compound & functional & molecular dipole moment [D] & ε$_{HOMO}$ [eV] & theoretical HOMO-LUMO separation [eV] & zero-point vibrational energy [kJ/mol] & standard-state entropy at 298 K [J/(mol K)] & harmonic frequency of the strongest IR band [cm-1] \\
\hline
gaseous MnEt(CO)5 & PBE0-D3(BJ) & 0.44 & -7.45 & 6.40 & 288.0 & 502 & 2116 \\
gaseous IrCp(CO)(PF3) & PBE0-D3(BJ) & 3.85 & -6.16 & 5.34 & 274.1 & 462 & 2102 \\